MACE-MPA-0 (machine-learned potential) predicts that NiPtSi (P3m1) ([1-100] axis strained uniaxially by +1.2%) has a strain energy E_s of 0.817 meV per atom and an axial stress under uniaxial loading (tensile positive) of 1.569 GPa. PBEsol predicts that Al4As4InP (R3m) ((0001) in-plane biaxial strain of +3%, no out-of-plane cell relaxation) has a strain energy E_s of 21.07 meV per atom and a ⟨σ_∥⟩ (tension positive) of 4.533 GPa. r2SCAN predicts that Mg3O4Zn (Pmm2) ((001) in-plane biaxial strain of +1.5%) has a strain energy E_s of 2.587 meV per atom and a ⟨σ_∥⟩ (tension positive) of 2.576 GPa. rVV10 gives rhombohedral zinc indium sulfide ((0001) in-plane biaxial strain of +1.5%, no out-of-plane cell relaxation) a strain energy E_s of 4.424 meV per atom and a ⟨σ_∥⟩ (tension positive) of 1.921 GPa. mBEEF predicts that SrCa2As2 (P-3m1) (-1.2% biaxial strain in the (0001) plane) has a strain energy E_s of 2.561 meV per atom and a ⟨σ_∥⟩ (tension positive) of -0.951 GPa. SevenNet-l3i5+D3(BJ) (machine-learned potential) gives La3NOS2 (C2/m) (under +2.25% shear between [100] and [010]) a strain energy E_s of 1.128 meV per atom and a τ_shear of 0.741 GPa. PBEsol predicts that F6SnSr (P312) (under +1.8% shear between [11-20] and [1-100]) has a strain energy E_s of 0.117 meV per atom and a τ_shear of 0.120 GPa. CHGNet 0.3.0 (machine-learned potential) gives NiSiSr (P4/nmm) ((001) in-plane biaxial strain of +1%, no out-of-plane cell relaxation) (remark: doubtful: it relaxed to a cell whose proportions differ from the given one's by over 8%) a strain energy E_s of 1.373 meV per atom and a ⟨σ_∥⟩ (tension positive) of 0.822 GPa.